Calculated properties

According to DFT-HSE06, the (11-20) surface of GaBN2 [P3m1] (4.3 Å film) has a ⟨dNN⟩ of 1.578 Å, a film thickness (nucleus to nucleus) of 3.098 Å and a closest atom–atom distance of 1.421 Å.

According to LAK, a chlorine dopant on a tellurium site (4-fold site) in Pt4AgTe8 [I-4m2] (sublattice concentration 1/16) has a N(E) within ~0.4 eV of EF of 0.349 states/eV per atom.